r2SCAN predicts that cubic lithium hydride [Fm-3m] (-1.5% uniaxial strain parallel to [110]) has an energy relative to the unstrained structure of 0.567 meV atom⁻¹ and an applied uniaxial stress (σ > 0 for tension) of -1.531 GPa.
PBE predicts that α-quartz SiO2 [P3221] (+3% biaxial strain in the (0001) plane, other dimensions held) has an energy relative to the unstrained structure of 4.861 meV atom⁻¹.
PET-OMAD-S (machine-learned potential) gives tetragonal trimolybdenum phosphide [I-42m] (ε_biax = +1% in the (001) plane, all other strains zero) an energy relative to the unstrained structure of 4.918 meV atom⁻¹ and a mean biaxial stress (tension positive) of 5.394 GPa.
MACE-MPA-0 (machine-learned potential) gives trigonal HfMoN2 [P-3m1] (ε_biax = -3% in the (10-10) plane, all other strains zero) an energy relative to the unstrained structure of 46.33 meV atom⁻¹ and a mean biaxial stress (tension positive) of -23.88 GPa.
LDA gives SiS2-type beryllium bromide (-3.6% uniaxial strain parallel to [001]) an energy relative to the unstrained structure of 5.454 meV atom⁻¹ and an applied uniaxial stress (σ > 0 for tension) of -1.858 GPa.
PBE predicts that ZrHf2TiS8 [C222] (+3% uniaxial strain along [001], other dimensions held) has an energy relative to the unstrained structure of 8.520 meV atom⁻¹ and an applied uniaxial stress (σ > 0 for tension) of 3.811 GPa.
PET-MAD-S 1.6 (machine-learned potential) predicts that hexagonal HfN2Zr [P-6m2] ((11-20) biaxial strain, ε = -3%) has an energy relative to the unstrained structure of 38.43 meV atom⁻¹ and a mean biaxial stress (tension positive) of -18.28 GPa.
PBE gives rhombohedral Al2AsP [R3m] ((0001) biaxial strain, ε = +3%) an energy relative to the unstrained structure of 19.63 meV atom⁻¹ and a mean biaxial stress (tension positive) of 4.525 GPa.
PBE gives tetragonal AgLaO7Ta2 [I-4m2] (-2% uniaxial strain parallel to [110]) an energy relative to the unstrained structure of 3.069 meV atom⁻¹ and an applied uniaxial stress (σ > 0 for tension) of -3.092 GPa.
PET-OMat-S+D3(BJ) (machine-learned potential) gives W2Se3Te [P3m1] (+2% biaxial strain in the (0001) plane, other dimensions held) an energy relative to the unstrained structure of 10.86 meV atom⁻¹ and a mean biaxial stress (tension positive) of 3.966 GPa.
PBEsol predicts that magnesium oxide ((111) biaxial strain, ε = +4.5%) has an energy relative to the unstrained structure of 41.21 meV atom⁻¹ and a mean biaxial stress (tension positive) of 14.82 GPa.
PET-OMAD-S (machine-learned potential) predicts that rhombohedral C2ScTa [R-3m] ((0001) biaxial strain, ε = +1.6%) has an energy relative to the unstrained structure of 8.537 meV atom⁻¹ and a mean biaxial stress (tension positive) of 7.302 GPa.